Simulation summary

Crystal, Symmetry, Case, Theory, Remark, Result
reaction Ni(tmeda)Cl2(g) + 1/3 (CH3)2NNH2(g) → Ni(s) + tmeda(g) + 2/3 HCN(g) + 2 HCl(g), -, tmeda: tetramethylethylenediamine, ωB97M(2) with measured sublimation enthalpies, the same calculation in ωB97M-V missed its lab check, enthalpy change of the reaction at 298 K 2.12 eV
amorphous oxide of In and Zn in the atomic ratio 5:1, -, nearest metal to an H on metal at an O vacancy holding two H (charge 0), LAK ΔSCF on r2SCAN geometries, not checked against measurements; a learned potential made the glass; some sites aren't minima in HSE06; some sites include a lasting rearrangement of the glass, "average In 3d binding energy shift for 12 sites occupied by In, with respect to the In average in the defect-free film 0.13 eV; min. ΔBE(In 3d) (12 In sites, vs. mean In BE of the defect-free film) -0.09 eV; In 3d core-level binding energy shift relative to the In average in the defect-free film (maximum over 12 sites where the atom is In) 0.42 eV; In 3d ΔBE spread (1σ over the 12 selected sites that are In) 0.16 eV; site-averaged indium 3d core-electron binding energy shift (ΔCEBE) for the 6 sites bonded to 4 oxygen and 1 hydrogen atoms, relative to the indium mean in the defect-free film 0.19 eV; site-averaged indium 3d core-electron binding energy shift (ΔCEBE) for the 3 sites bonded to 5 oxygen and 1 hydrogen atoms, relative to the indium mean in the defect-free film 0.07 eV"
clean Ta(110), -, "surface Ta atom (bonded to 10 Ta, and to F and Cl of the adsorbate; level with the adsorbate-free surface's top heavy atom; one of 2 alike) beside reacted ClF3 (split into Cl (on Ta) and 3 × F (on Ta)), coverage 0.81 per nm²", r2SCAN+rVV10, other products may be lower, minimum Ta–Ta bond length 2.78 Å; largest bond length d(Ta–Ta) 3.39 Å; substrate–adsorbate bond distance d(Ta–F) 2.25 Å; substrate–adsorbate bond distance d(Ta–Cl) 2.58 Å
interstitial H in amorphous In-Nb oxide (In:Nb = 5:1), -, mean over sites, r²SCAN, a learned potential made the glass; not checked against measurements; only 4 of 12 sites gave a value; in r2SCAN it would probably ionise first at some sites, "smallest single-jump barrier for metal-bonded H to form a hydroxyl group, charge state -1 0.97 eV"
glassy In2O3, -, "O atom (bonded to 4 In; 3.69 Å from the defect) at interstitial H (charge +1; as a hydroxyl; nearest metals In at 2.6 Å, In at 2.7 Å, In at 2.8 Å, In at 2.9 Å and In at 2.9 Å)", r²SCAN, such values missed their lab check; a learned potential made the glass, ¹⁷O quadrupole coupling constant (C_Q) -2.11 MHz; EFG asymmetry parameter η 0.24
dissociation of adsorbed CHCCH(O)CHCCH into adsorbed CHCCHCH(O)CC and H on Rh(100), -, -, harmonic transition-state theory on r2SCAN+rVV10//rev-vdW-DF2, the same calculation in rev-vdW-DF2 missed its lab check on barriers, "200 °C forward rate constant, log10(k/s⁻¹) 5.2; 300 °C forward rate constant, log10(k/s⁻¹) 6.7; 400 °C forward rate constant, log10(k/s⁻¹) 7.7; log₁₀(k_−1/s⁻¹), reverse step, per site with θ = 1 for each reacting adsorbate, T = 300 °C 6.4"
Al2SbAs, "P-4m2, no. 115", "Bi_Sb defect, an ordered alloy", DD-RSH-CAM, this charge state isn't settled, "r_min(Bi–Al), charge state q = +1 2.69 Å; bismuth displacement from the lattice site in the +1 charge state 0.06 Å"
one added water molecule (whole or as two hydroxyls) in amorphous In-Ga oxide (In:Ga = 2:1), -, "mean over sites beside voids, Fermi level at the conduction band minimum, against water vapour", DD-PBE0, "a learned potential made the glass; not checked against measurements, and a related check on crystals missed; without dispersion", "formation energy in the 0 charge state, as two OH -0.89 eV; formation enthalpy, charge 0, molecule intact -0.27 eV"
amorphous In-Ga-Zn-O (In:Ga:Zn = 3:1:2), -, "O atom (bonded to 3 In; 3.86 Å from the defect) at interstitial H (charge +1; as a hydroxyl; nearest metals In at 2.4 Å, In at 2.4 Å, Ga at 2.4 Å, Zn at 2.6 Å and Zn at 3.2 Å)", r²SCAN, such values missed their lab check; a learned potential made the glass, ¹⁷O quadrupole coupling constant (C_Q) 4.15 MHz; EFG asymmetry parameter η 0.40
Al(CH2CHCH2)(CH3)* dissociation to Al(CH3)* + CH2CHCH2* on Ni2Al3(10-11)-Al, -, -, optB88-vdW//rev-vdW-DF2, this method puts whole depositions too far uphill, ΔE_rxn (species adsorbed separately) -0.71 eV
the reaction WO2Cl2* → WOCl2* + O* on Si-terminated tetragonal WSi2(112) precovered with 4.8 CH3 per nm², -, 1.24 nm² cell, harmonic transition-state theory on rev-vdW-DF2, "this method missed its lab check on clean surfaces' barriers; the surface itself rearranges; the layer rearranges into a higher form than its reference, and a lower one may exist; the saddle has no imaginary mode on a rigid slab; may be too fast, as any rise to the separated fragments isn't counted", "200 °C forward rate constant, log10(k/s⁻¹) 10.2; 300 °C forward rate constant, log10(k/s⁻¹) 10.5; 400 °C forward rate constant, log10(k/s⁻¹) 10.8"
F_O defect in amorphous InGaZnO4, -, "at an O site originally bonded to Ga at 1.83 Å, Zn at 1.93 Å, Zn at 1.96 Å", r²SCAN, "a learned potential made the glass; not checked against measurements; one site in one model; one of its charges may have a lower form; the ion has left its site, so it's more like an interstitial near a neutral vacancy; includes a lasting rearrangement of the glass", (-1/+1) transition level below the conduction band -1.21 eV
the reaction ZrCp2Cl2* + H* → ZrCp2Cl* + HCl* on Si-terminated ZrSi2(021) (axes c < a < b), -, -, optB88-vdW//rev-vdW-DF2, "the same calculation in rev-vdW-DF2 missed its lab check; a lower path, on which other bonds change too, may exist; the barrier may be far too high, as the path may not begin at the reactant's lowest pose", energy barrier measured from the isolated adsorbed reactants 1.94 eV
reaction H2* + Cl* → HCl* + H* on Al-terminated Al3Ta(110) precovered with 8.6 Cl per nm², -, 1.4 nm² cell, harmonic transition-state theory on r2SCAN+rVV10//rev-vdW-DF2, the same calculation in rev-vdW-DF2 missed its lab check on clean surfaces' barriers; the surface itself rearranges; the layer rearranges into a lower form than its reference; the layer has a lower arrangement that the search missed; may include a further rebuilding of the surface, "log₁₀(k_−1/s⁻¹), reverse step, per site with θ = 1 for each reacting adsorbate, T = 300 °C -2.6"
AlOs, "Pm-3m, no. 221", K_Os defect, r²SCAN, -, QTAIM atomic charge q(K) 0.46 e; K magnetic moment 0 μ_B; relaxation volume ΔV_rel 13.7 Å³; d_min(K-Al) 2.79 Å; d_min(K-Os) 3.03 Å
hafnium zirconate, "Pc, no. 7", "S_O defect, on the O site with 2 Hf + 1 Zr neighbours at a mean 2.11 Å, net spin 0 μB at charge +4 and 1 μB at charge +3, in a metastable form at charge +4", r2SCAN + one-dimensional multiphonon theory with HSE06 coupling, "it has rearranged away from the named sites; one charge is never the lowest (negative U); other routes probably dominate; depends on where the coupling is taken; such values missed their lab check badly, and real capture can be far faster", direct MPE electron capture cross section at 300 K (initial charge +4) 3.8e-23 cm²
"boron and yttrium co-doped zinc blende AlN, 4.17 at.% B and 4.17 at.% Y on the cation sublattice", -, "stress-free, one quasi-random Al44B2Y2N48 cell", HSE06 on r2SCAN+rVV10 geometries, not checked against measurements, ΔE relative to wurtzite 59.7 meV per formula unit
single Pt adatom on the Ir(100) surface, -, -, transition-state theory on RPBE with r2SCAN+rVV10's prefactor, the same calculation in r2SCAN+rVV10 missed its lab check on barriers, single-path hopping rate in the most favorable direction at 25 °C 0.0015 s⁻¹; single-path hopping rate in the most favorable direction at 100 °C 1.7 s⁻¹; single-path hopping rate in the most favorable direction at 250 °C 5000 s⁻¹; single-path hopping rate in the most favorable direction at 400 °C 410000 s⁻¹
otherwise H-terminated Si(110), -, "reaction C2H2(g) → C2H2* (addition to dangling bonds; one C atom bonds to each site) at two top atoms that face each other across a trough (bare Ge and bare Ge), 1.25 nm² cell", r2SCAN+rVV10, this method missed its lab check on barriers; a lower path may exist, ΔE‡ (from the adsorbed state) 0.08 eV; apparent activation energy (TS relative to the separated reactants) -0.07 eV; backward reaction barrier 2.15 eV; overall kinetic barrier (largest cumulative energy climb between any state and a later one) 0.08 eV
"fluorinated α-Al2O3(0001), with 15.3 bridging F per nm², then modified (O replaced by 2 F: 0.7 per nm²)", -, "recoil ejection of AlF from the surface, kick along the outward normal to the group AlF as a whole, which has 3 Al-F bonds to the surface and whose Al lies 1.63 Å below the highest atom, 1.37 nm² cell at 0 K", RPBE on r2SCAN geometries, not checked against measurements, unrelaxed removal energy of neutral AlF (all atoms fixed) 11.23 eV
amorphous oxide of In and Zn in the atomic ratio 1:2, -, "In atom (neighbours O at 2.08, 2.12, 2.14 and 2.18 Å; H at 1.87 Å; nearest metal In at 3.10 Å; 1.87 Å from the defect) at an O vacancy holding two H (charge +2; as one H on metal and a hydroxyl; the missing O was bonded to 2 In and 2 Zn; nearest metals In at 2.1 Å, Zn at 2.1 Å, Zn at 2.4 Å, In at 2.8 Å and Zn at 3.0 Å)", HSE06 ΔSCF on r2SCAN geometries, "not checked against measurements; a learned potential made the glass; without the cell's charged background, about 0.2 eV higher per unit of positive charge", In 3d core-level binding energy shift relative to the In average in the defect-free film 0.03 eV
amorphous In-Ga-Zn-O (In:Ga:Zn = 5:1:6), -, "O atom (bonded to 4 Zn; 3.54 Å from the defect) at an O vacancy (charge +2; the missing O was bonded to 1 In and 2 Zn; nearest metals In at 2.2 Å, Zn at 2.7 Å, Zn at 2.8 Å, Zn at 2.8 Å and Zn at 3.0 Å)", HSE06 on r2SCAN geometries, such values missed their lab check; a learned potential made the glass; includes a lasting rearrangement of the glass, ¹⁷O quadrupole coupling constant (C_Q) -1.76 MHz
monoclinic zirconium(IV) oxide, -, "Tc_Zr defect, charge 0, spin 3/2, about C1 symmetry, nucleus: Zr with 7 O at 2.06 to 2.29 Å, 3.36 Å from the atom with the most spin", r2SCAN on HSE06 geometries, hardly checked against measurements for such a metal; the isotropic part is numerically unsure by about 3 MHz; the isotropic part lacks core polarization; in a test radical the isotropic part was over 25% off the all-electron value, isotropic hyperfine parameter a for zirconium-91 -4.16 MHz
the aqueous cleavage of the Si-Sb bond of SiH2(OH)-SbH2 (a cluster model of antimony-doped silicon) by HF with H3O⁺, -, "3 further explicit waters, etchant at 1 mol/L, its parts already together, associative path", ωB97M-V/SMD//B3LYP-D4, this method missed its lab check; the change with temperature is unreliable, largest free energy barrier at 80 °C measured from the reactants or any preceding minimum 80.6 kJ/mol; lg(k/s⁻¹) per bond from Eyring theory at 80 °C and c(preassociated etchant) = 1 mol/L 0.9
bilayer of GaSe-type GaInS2 (S-Ga-In-S from the bottom) on ZrS2 sliding from AbC AccA to AbC BaaB stacking, -, "sites lettered from the bottom, anions in capitals, strained to a common lattice", LDA, not checked against measurements, peak interlayer shear stress out of AbC AccA stacking 404 MPa
β-Si3N4(0001) with NH2 and NH coverages of 6.0 and 6.0 nm⁻², -, "band of the Hf-N stretch of NH2 bonded to Hf (one mode per cell) at the reacting site after the step N-Hf(NH2)(NMe2)2* + NH3 → N-Hf(NH2)2(NMe2)* + HNMe2 (earlier: Hf(NMe2)4 binds at N-H and loses NMe2 as HNMe2, then NH3 replaces the grafted group's NMe2 with NH2, releasing HNMe2), 1.5 nm² cell", GGA-PBEsol, another conformer than in r2SCAN+rVV10; the product may have lower forms, mean bond length ⟨r⟩ of the stretching bonds 2.095 Å
amorphous In-Ga-Zn-O (In:Ga:Zn = 3:1:1), -, "O atom (neighbours Ga at 1.91 Å (which has 4 O), Zn at 2.05 Å (4 O), In at 2.27 Å (5 O), In at 2.32 Å (5 O); 2.73 Å from the defect) at an O vacancy (charge 0; the missing O was bonded to 3 In; nearest metals In at 1.7 Å, In at 1.9 Å, In at 2.0 Å, In at 3.6 Å and Zn at 3.7 Å)", r²SCAN, not checked against measurements; a learned potential made the glass; with the core hole its sign may differ, O 1s BE shift (initial state only) vs. mean O BE of the defect-free film 0.50 eV; initial-state O 1s core-level binding energy shift relative to the same atom in the defect-free structure 0.29 eV
N diffusion into the Si/Ti-terminated TiSi(210) surface, -, "axes b < c < a, the most weakly bound atom of an adsorbed layer of 5.1 N atoms/nm² (5 per cell), with the others left on the surface, from its most stable site on the surface to that up to 2.15 Å deep", rev-vdW-DF2 + harmonic transition-state theory, not checked against measurements, decimal logarithm of the rate constant k in reciprocal seconds at 200 °C 0.7; decimal logarithm of the rate constant k in reciprocal seconds at 300 °C 2.8; decimal logarithm of the rate constant k in reciprocal seconds at 400 °C 4.3
beta-gallium sesquioxide, -, "S_O defect, charge +3, spin 1/2, on the O site with 3 Ga at a mean 1.91 Å, about C1 symmetry, nucleus: O with 3 Ga at 1.85 to 1.97 Å, 2.82 Å from the atom with the most spin", r2SCAN on HSE06 geometries, this charge is never the stable one; in a test radical the isotropic part was over 25% off the all-electron value, isotropic ¹⁷O hyperfine constant A_iso -15.3 MHz; anisotropic ¹⁷O hyperfine coupling constant b (A∥ = a + 2b) -10.4 MHz
the aqueous cleavage of the Si-O bond of Si(OSiH3)(OH)2-OSiH3 (a cluster model of SiO2) by H3PO4 with H3O⁺, -, "3 further explicit waters, etchant at 1 mol/L, its parts already together, associative path", ωB97M-V/SMD//B3LYP-D4, this method missed its lab check, "free energy of the pre-reaction complex with respect to the isolated reactants at 25 °C 29.0 kJ/mol; Gibbs energy of activation Δ‡G for TS1 measured from the isolated reactants (formation of the Si-O bond, 25 °C) 68.2 kJ/mol; G(first intermediate, adduct) − G(separated reactants) at 25 °C 61.5 kJ/mol; ΔG(separated reactants → TS2) at 25 °C (H transfer) 73.2 kJ/mol; ΔG(separated reactants → adduct Int2) at 25 °C 72.7 kJ/mol; G_rel of the product complex (25 °C, reference: infinitely separated reactants) 44.2 kJ/mol"
Zn4SeS3, P-43m, "F on S's site, an ordered alloy, with the pure elements as reservoirs", HSE, not checked against measurements, "ΔH_f (E_F = E_VBM + E_g/2) -1.06 eV; thermodynamically stable charge state at E_F = E_VBM + E_g/2 1 e; E_f(q = +1, E_F = E_VBM) -2.58 eV; E_f(q = -1, E_F = E_VBM) 2.05 eV"
Al7BN8, "Cm, no. 8", "Ag_Al defect, an ordered alloy, on the 4b site with 4 N neighbours at a mean 1.90 Å, in the growth that favours it most, with chemical potentials relative to the elements of 0 eV for Ag and -2.23 eV for Al", r2SCAN with HSE06 band edges + a polaron self-interaction correction, the host itself is unstable; the chemical potentials are unsure; not checked against measurements, "E_f(q = -1, E_F = E_VBM) 7.28 eV; ΔH_f (E_F = E_VBM + E_g/2) 4.74 eV"